Computed values

Q: What does r2SCAN+rVV10 give for the band of the bend of OH bonded to Si (mixed with the Si-O stretch of OH bonded to Si; one mode per cell) at the reacting site before the step O-H* + O-Hf(NEtMe)3* → (O)2Hf(NEtMe)2* + HNEtMe (earlier: Hf(NEtMe)4 binds at O-H and loses NEtMe as HNEtMe) on amorphous SiO2 with 4.1 OH per nm² (1.5 nm² cell) (remark: not checked against measurements; one small patch, and a learned potential made the glass)?
A: The IIR per cell (E ⊥ surface) is 0.1 km/mol.